Q: What does r2SCAN+rVV10 give for orthorhombic AuGaTe2 (Pna2_1)?
A: The D(EF) is 0.002 per eV per atom.

Task: estimate the HSE06 hybrid DFT result for monoclinic AgInTeSe (Cc).
Answer: theoretical direct band gap 0.92 eV, theoretical fundamental gap including spin–orbit effects 0.78 eV and theoretical lowest direct bandgap including spin-orbit interaction 0.78 eV

Task: estimate the r2SCAN meta-GGA result for tetragonal Fe3NiAl4 (P4/mmm).
Answer: D(EF) 0.30 per eV per atom

Task: estimate the r2SCAN+rVV10 result for hexagonal SnTe2 (P6_3mc).
Answer: Sn 5s PDOS per atom integrated over occupied states 1.5, EF-referenced center of mass of the occupied Sn 5s partial DOS -7.55 eV, Sn 5p PDOS per atom integrated over occupied states 2.3, Te 5s PDOS per atom integrated over occupied states 1.8, EF-referenced center of mass of the occupied Te 5s partial DOS -10.85 eV and Te 5p PDOS per atom integrated over occupied states 4.2